DFT results

compound & system & functional & remark & average tail tilt angle from the surface normal [degrees] \\
\hline
($\bar{1}$11) face of bare monoclinic HfO$_2$ & ordered monolayer of the thiol C12H23F3S (R-SH → RS* + H*, R = 12,12,12-trifluorododecyl, H* on a surface anion), 4.58 molecules per nm², 2 per cell & rev-vdW-DF2 & this kind of calculation missed its lab check; such tilts were far too large; protons moved, so the layer isn't quite the equation's product & 40 \\
β-Si3N4(0001) with 6.0 OH and 6.0 NH per nm² & ordered monolayer of the silanetriol C11H26O3Si (O-H* + R-Si(OH)3 → O-Si(OH)2R* + H2O, R = undecyl), 4 molecules per nm², 2 per cell & rev-vdW-DF2 & this kind of calculation missed its lab check; such tilts were far too large; the silanes aren't cross-linked & 5 \\
clean Cu(111) & ordered monolayer of the alkyne C8H6 (R-C≡CH → RCC* + ½ H2, R = phenyl), 4.55 molecules per nm², 2 per cell & rev-vdW-DF2 & this kind of calculation missed its lab check; such tilts were far too large & 34 \\
hydroxylated α-Al$_2$O$_3$(0001) slab with 15.3 bridging OH per nm² of surface & ordered monolayer of the silanetriol C4H12O3Si (O-H* + R-Si(OH)3 → O-Si(OH)2R* + H2O, R = butyl), 3.41 molecules per nm², 2 per cell & rev-vdW-DF2 & this kind of calculation missed its lab check; such tilts were far too large; the silanes aren't cross-linked & 20 \\
bare rutile TiO2(110) & ordered monolayer of the thiol C8H18S (R-SH → RS* + H*, R = octyl, H* on a surface anion), 5.23 molecules per nm², 2 per cell & rev-vdW-DF2 & this kind of calculation missed its lab check; sensitive to the slab's thickness; such tilts were far too large; not every molecule is bonded to the surface; protons moved, so the layer isn't quite the equation's product & 26.5 \\
bare Ni(111) & ordered monolayer of the thiol C4H10S (R-SH → RS* + ½ H2, R = butyl), 5.5 molecules per nm², 2 per cell & rev-vdW-DF2 & this kind of calculation missed its lab check; such tilts were far too large & 22 \\
bare Mo(110) & ordered monolayer of the carboxylic acid C5H10O2 (R-COOH → RCOO* + ½ H2, R = butyl), 4.09 molecules per nm², 2 per cell & rev-vdW-DF2 & this kind of calculation missed its lab check; such tilts were far too large; a carboxylate has bent over, and binds through its carbon too & 51.5 \\
clean W(110) & ordered monolayer of the thiol C11H22S (R-SH → RS* + ½ H2, R = undec-10-enyl), 4.04 molecules per nm², 2 per cell & rev-vdW-DF2 & this kind of calculation missed its lab check; such tilts were far too large & 45 \\